crystal  symmetry  case  method  remark  result
cubic diamond (carbon)  -  In<sub>C</sub> center, charge 0, spin 1/2, about C3v symmetry, nucleus: C with 4 C at 1.52 to 1.55 Å, 5.41 Å from the atom with the most spin, mean of 3 alike  HSE  -  smallest-magnitude principal value of the ¹³C hyperfine tensor 3.98 MHz; principal ¹³C hyperfine coupling constant of intermediate magnitude 4.09 MHz; A(¹³C) principal value (largest in magnitude) 7.68 MHz; core contribution to A<sub>iso</sub>(¹³C) -1.07 MHz
3.0 nm⁻² HF adsorbed on β-Si<sub>3</sub>N<sub>4</sub>(10-10) with 4.5 nm⁻² NH<sub>2</sub> and 4.5 nm⁻² NH  -  1.32 nm² surface cell  rev-vdW-DF2//r2SCAN+rVV10  -  ΔV<sub>vac</sub> relative to the unmodified surface, referenced to the bulk-like potential in the slab interior 0.06 eV
HI adsorbed on Al/Cu-terminated η2-CuAl(001) (axes b < c < a)  -  -  rev-vdW-DF2  some starts fell apart, so it may be short-lived  minimum bond length from adsorbed-species iodine to surface aluminum 3.10 Å; I-H bond length of the adsorbed species 1.66 Å
CuAu-type In<sub>0.5</sub>Ga<sub>0.5</sub>As  -  Ag<sub>Ga</sub> center, ordered phase of the alloy, minimum-energy defect configuration at each q  DD-r2SCAN  not checked against measurements  algebraically smallest eigenvalue of P<sub>ij</sub>, the elastic dipole tensor, in the -2 charge state with E<sub>F</sub> at the valence-band edge (positive if the crystal expands) 1.9 eV; middle principal elastic dipole moment at charge -2, Fermi level at VBM (sign convention: positive expands the crystal) 1.9 eV; P<sub>1</sub> in the -2 charge state for E<sub>F</sub> = E<sub>v</sub> (elastic dipole principal values ordered P<sub>1</sub> ≥ P<sub>2</sub> ≥ P<sub>3</sub>, positive for dilatation of the crystal) 5.8 eV
monoclinic hafnium oxide  P2<sub>1</sub>/c  Cu<sub>i</sub>-La<sub>Hf</sub> associate, overall spin moment 1 μB when the defect charge is +1, 0 μB when it is 0  HSE  such values missed their lab check  E(q = +1, R<sub>eq</sub> of q = 0) − E(q = +1, R<sub>eq</sub> of q = +1) 1.80 eV; E(q = 0, R<sub>eq</sub> of q = +1) − E(q = 0, R<sub>eq</sub> of q = 0) 1.45 eV
the reaction MoOCl* → MoO* + Cl* on Si-terminated Mo3Si(110) precovered with 14.8 Si per nm²  -  1.35 nm² cell  RPBE//rev-vdW-DF2  the layer has a lower arrangement that the search missed; the surface itself rearranges  ΔE<sub>a</sub>,app (covered − clean), with gas-phase reference states -0.58 eV
amorphous 3:1:1 indium-gallium-zinc oxide  -  O atom (bonded to 4 In; 2.95 Å from the defect) at interstitial H (charge +1; as a hydroxyl; nearest metals Zn at 2.3 Å, Zn at 2.5 Å, In at 2.6 Å, In at 2.8 Å and In at 2.8 Å)  LAK on r2SCAN geometries  such values missed their lab check; a learned potential made the glass; includes a lasting rearrangement of the glass  ¹⁷O QCC (C_Q) 1.71 MHz
a bilayer of GaSe-type Ga2SSe (S-Ga-Ga-Se from the bottom) on H-MoTe2 midway between AbA BaaB and AbA CbbC stacking  -  sites lettered from the bottom, anions in capitals, strained to a common lattice  optB86b-vdW  not checked against measurements  dipole potential step (upper vacuum relative to lower vacuum) 255.0 mV
beta-gallium oxide  C2/m  Sn<sub>Ga</sub>-Fe<sub>Ga</sub> associate, charge +1, spin 5/2, on the Ga site with 6 O at a mean 2.00 Å and the Ga site with 6 O at a mean 2.00 Å, about C1 symmetry, nucleus: O with 2 Ga at 1.84 to 1.95 Å and 1 Fe at 1.93 Å, 1.93 Å from the atom with the most spin  DD-PBE0 on HSE06 geometries  -  isotropic ¹⁷O hyperfine constant A<sub>iso</sub> -13.5 MHz; A<sub>dip</sub>(¹⁷O) (A∥ = A<sub>iso</sub> + 2A_dip) -2.61 MHz; C<sub>Q</sub>(¹⁷O) 4.22 MHz; ∫(ρ↑ − ρ↓) dV over the atom's Voronoi cell 0.152 electrons
gas-phase protolysis ScCp3 + CH3OH → Sc(CH3O)Cp2 + CpH  -  -  PBE0-D3(BJ)//ωB97X-D3(BJ)  the same calculation in ωB97M-V missed its lab check on activation energies  enthalpy of the singlet transition state relative to the separated reactants at 298 K -33.2 kJ/mol
diamond cubic silicon  -  Ga<sub>Si</sub>-Al<sub>Si</sub> associate, overall spin moment 1 μB when the defect charge is -1, 0 μB when it is -2  r²SCAN  the pair isn't bound at some charges; from an extrapolated curve; such barriers missed their lab check, and real ones can be far lower  classical barrier for hole capture at charge state -2 (configuration-coordinate diagram) 0.78 eV
cubic gallium phosphide (GaP)  F-43m  N replacing P at the coherent twin interface with (111) twin plane, rotation-type twin, total supercell charge 0  r2SCAN (VASP)  not checked against measurements  segregation energy at the site closest to the fault plane (negative = bound) 0.014 eV; minimum segregation energy among sites near the fault, negative if attractive 0.001 eV; change in the fault energy per 1% of sites (of the P sites, estimated for a dilute random solution) -0.3 mJ/m²
amorphous 2:2:1 indium-gallium-zinc oxide  -  In atom (bonded to 5 O; 3.69 Å from the defect) at interstitial H (charge +1; as a hydroxyl; nearest metals In at 2.7 Å, Zn at 2.9 Å, In at 3.0 Å, Zn at 3.0 Å and In at 3.0 Å)  LAK on r2SCAN geometries  such values missed their lab check, which had only other elements; a learned potential made the glass; includes a lasting rearrangement of the glass  ¹¹⁵In nuclear quadrupole coupling constant (C_Q) -112 MHz
reaction 3/2 ZrSi2(s) + Si2Cl6(g) → 5 Si(s) + 3/2 ZrCl4(g)  -  -  optB88-vdW//rev-vdW-DF2  this method missed its lab check, putting depositions too far uphill  ΔE<sub>elec</sub> of reaction -1.55 eV; Gibbs free energy change at 200 °C for gaseous reactants and products each at 1 bar -2.00 eV; Gibbs free energy change at 300 °C for gaseous reactants and products each at 1 bar -2.09 eV; Gibbs free energy change at 400 °C for gaseous reactants and products each at 1 bar -2.18 eV
F⁻-induced Si–Ge bond scission in the SiGe model cluster Si(GeH<sub>3</sub>)(SiH<sub>3</sub>)(OH)-GeH<sub>3</sub> in water  -  1 M etchant, 3 more waters treated explicitly, associative channel  ωB97M-V/SMD//B3LYP-D4  this method missed its lab check; the vibrations don't confirm a saddle  ΔG of TS1 for Si-F bond formation at 25 °C with respect to the separate reactants 36.0 kJ/mol
amorphous Ta<sub>2</sub>O<sub>5</sub> with 4.7 OH groups per square nanometer  -  reaction O-Zr(NMe2)3* + H2O → O-Zr(NMe2)2(OH)* + HNMe2 (co-reactant's ligand exchange; following O-H* + Zr(NMe2)4 → O-Zr(NMe2)3* + HNMe2; the grafted Zr is bonded to two O and one OH of the surface), 1.27 nm² surface cell  transition-state theory on HSE06-D3(BJ)//r2SCAN+rVV10  r2SCAN+rVV10 missed its lab check on barriers; a higher saddle may lie on the way; one patch of a glass that a learned potential made; the reference surface relaxed to a lower form; the starting fragment isn't quite the equation's  log k (base 10, s⁻¹) referenced to the adsorbed state, T = 300 °C 4.8; log k (base 10, s⁻¹) referenced to the adsorbed state, T = 400 °C 5.9
atomic N adsorbed on bare Ni(100)  -  coverage 1.04 per nm²  rev-vdW-DF2  the same calculation in r2SCAN+rVV10 missed its lab check  adsorption energy, negative when adsorption is favourable -6.32 eV; adsorption energy with respect to 1/2 N<sub>2</sub>(g) -1.16 eV
an O vacancy near the interface of SiO2 on the polar faces of GaN  -  1.1 Å into the amorphous SiO2 from interface 2, the N face, (000-1), of GaN against SiO2, total charge +1, reaction: Si-H-Si → Si-Si + H on a nearby anion  HSE  one path at one site in one model; not checked against measurements  forward reaction barrier 1.90 eV; E<sub>TS</sub> − E<sub>FS</sub> 2.20 eV; ΔE<sub>rxn</sub> -0.30 eV
(101) surface of α-cristobalite SiO<sub>2</sub> with 4.9 Q³ silanols/nm²  -  band of the Si-O stretch of OH bonded to Si (the lower in wavenumber of 2 such; one mode per cell) at the reacting site after the step O-SiMe3* + ZrCp(NMe2)3 → O-Zr(C5H5)(NMe2)2* + SiMe3(NMe2) (earlier: SiMe3(NMe2) binds at O-H and loses NMe2 as HNMe2), cell area 1.6 nm²  rev-vdW-DF2  such values missed their lab check in r2SCAN+rVV10; the product may have lower forms  vibrational frequency in the harmonic approximation 876 cm⁻¹
triclinic ordered GeSe<sub>0.75</sub>S<sub>0.25</sub>  P-1  Ru<sub>i</sub> center, alloy with ordered site occupancies  HSE  a lower state may be missing; a charge may not be stable; this method missed its lab check on levels  full width at half maximum of the emission band at 300 K for electron capture at charge +1 0.29 eV
pristine GaN(10-10)  -  ordered monolayer of C6H6O (R-OH → RO* + H*, R = phenyl, H* on a surface anion), grafting density 4.06 molecules/nm², 2 per simulation cell  rev-vdW-DF2  -  average number of bonds to the surface 1.5 per molecule; mean d(O_mol–Ga_surf) 1.90 Å; adsorbate carbon to surface gallium bond length 2.28 Å
hexagonal niobium nitride (NbN)  P-6m2  vacancy-mediated Au diffusion, substitutional on the N site, paired with V_N  RPBE on r2SCAN geometries  not checked against measurements; the host rearranges differently round the pair and the lone vacancy  E<sub>b</sub>(solute–vacancy), with E<sub>b</sub> > 0 for attraction 0.90 eV
interstitial H near the interfaces of Hf<sub>0.5</sub>Zr<sub>0.5</sub>O<sub>2</sub> over SiO<sub>2</sub> on Si(001)  -  interface 1: SiO<sub>2</sub>/top Si(001) face, depth into amorphous SiO<sub>2</sub>: 1.3 Å, bonded neighbors: 1 Si (charge +1), 1 Si (charge -1)  HSE  one site in one model; its rebonding leaves an atom further out short of a bond  total spin magnetic moment (q = +1) 0.00 μ_B; H–Si bond length, the shortest bond of the H atom, in charge state +1 1.474 Å; atomic charge of H in the intrinsic atomic orbital basis, charge state +1 -0.14 e
amorphous In-Ga-Zn oxide (In:Ga:Zn = 1:1:2)  -  O atom (bonded to 1 In and 3 Zn; 3.83 Å from the defect) at interstitial H (charge -1; as a hydroxyl; nearest metals Zn at 2.5 Å, Zn at 2.6 Å, Ga at 2.7 Å, In at 2.9 Å and Zn at 3.0 Å)  HSE06 on r2SCAN geometries  such values missed their lab check; a learned potential made the glass; metals trap two of the electrons, and in HSE06 such forms are almost never as stable as charge +1; includes a lasting rearrangement of the glass  ¹⁷O QCC (C_Q) 2.52 MHz